1. cubic Zn7Ru9Sb8 (Fm-3m, cubic), Ge_Sb center (4-fold site), 1 in 8: hybrid DFT (HSE06) substitution energy 0.78 eV
2. Ti10Ge3Si3 (Amm2), neutral Ti vacancy (next to 2 Ge, 3 Si and 10 Ti), 32-atom cell, from the pure elements: vdW-DF-cx (remark: doubtful: it includes the strain energy of another functional's geometry) formation energy 3.55 eV
3. orthorhombic CuLaBaS3 (Pnma, orthorhombic), Pb_Cu center, 1 in 8: AM05 (remark: doubtful: it includes the strain energy of another functional's geometry) substitution energy 2.74 eV
4. triclinic GaRb3F6 (P-1, triclinic), Cd_Ga center, 1 in 4: DFT (PBEsol) net spin moment of the cell 1 μB, largest spin moment on one atom 0.200 μB